crystal	symmetry	case	theory	remark	result
PtIrAl2	Fm-3m	-	r2SCAN meta-GGA	-	average volume per atom 14.0 Å³ per atom
ZrSi2C3	Imm2	-2.4% biaxial strain in the (100) plane	r2SCAN-L	-	average volume per atom 11.7 Å³ per atom
YbPd2Si2	I4/mmm	on the lattice of YbNi2Si2	r2SCAN meta-GGA	without LO-TO splitting	maximum zone-center phonon frequency (no LO-TO splitting) 586 cm^-1
SrCaSc4O8	F-43m	+0.75% biaxial strain in the (110) plane	GGA-PBEsol	-	energy difference ΔE with respect to the unstrained lattice 1.055 meV/atom; average in-plane stress (tensile positive) 1.672 GPa
PtZr2S3Se3	P3m1	-	rVV10	-	K0 41 GPa
ordered Mg0.5Zn0.5O	Pmn21	-0.8% biaxial strain in the (001) plane	r2SCAN+D4	-	average volume per atom 12.2 Å³ per atom
K4Rb2Au4BrCl	I-4m2	-	PBEsol+D3(BJ)	doubtful: it includes the strain energy of another functional's geometry	enthalpy of mixing ΔH_mix from the I4/mmm end members Rb6Au4BrCl and K6Au4BrCl 1.392 meV/atom
SnPbGeTe3	Cc	-	r2SCAN meta-GGA	-	effective mass of electrons 0.22 mₑ
NiPdAu2Sn8	I4/mmm	-	TPSS	-	electronic DOS in a window of about ±0.4 eV centered on the Fermi energy 0.470 states/eV per atom
Ti4ZrCu	P4/mmm	-	DFT-LDA	-	electronic DOS in a window of about ±0.2 eV centered on the Fermi energy 1.050 states/eV per atom
Ti2S2SeTe	P3m1	-	optB88-vdW	-	formation energy from the elements -1.27 eV/atom
ordered Sn0.75Ge0.25S2	P1	-	GGA-PBEsol	-	direction-averaged optical dielectric constant 6.928; static refractive index n(0) averaged over directions 2.632
ordered AlAs0.6Sb0.4	Imm2	-	PET-MAD-S 1.6 (machine-learned potential)	-	average volume per atom 25.4 Å³ per atom
AlGa3P2Sb2	C2	-1% biaxial strain in the (100) plane	GGA-PBEsol	-	average volume per atom 23.8 Å³ per atom
BeZnGe2As4	I-4	-	PBEsol+D3(BJ)	-	average volume per atom 20.4 Å³ per atom
AgGaSnO4	I-4	-	SevenNet-0 (machine-learned potential)	-	shear modulus (VRH average) 16.25 GPa; Young's modulus E in the Hill approximation 44.30 GPa; single-crystal elastic constant C11 71.57 GPa; single-crystal elastic constant C12 46.08 GPa; single-crystal elastic constant C13 47.36 GPa; single-crystal elastic constant C33 61.49 GPa
LaCuO2	Pmma	-	vdW-DF2	-	effective mass of electrons 0.71 mₑ
Ba4BiAsO8	Cmmm	+0.75% uniaxial strain along [100]	vdW-DF-cx	-	calculated Eg^dir 1.990 eV
SnPt2Se6	P-3m1	+1.5% biaxial strain in the (0001) plane	r2SCAN+D3(BJ)	-	lowest optical-branch frequency at the BZ center (negative for an imaginary mode) 22.70 cm^-1
LiTaOsPb	F-43m	-	HSE06 hybrid DFT	-	calculated Eg^dir 1.986 eV
C3FN	P21/m	-	rVV10	doubtful: two programs disagree under rVV10	average volume per atom 14.9 Å³ per atom
La2PtCuGe2	P-6m2	-	DFT-LDA	-	electronic DOS in a window of about ±0.2 eV centered on the Fermi energy 0.673 states/eV per atom
MgCdZn2Te4	P-42m	-	GGA-PBEsol	-	K0 44 GPa
ZnPd2Cu	Fm-3m	+1.6% biaxial strain in the (110) plane	GGA-PBEsol	without LO-TO splitting	maximum zone-center phonon frequency (no LO-TO splitting) 222 cm^-1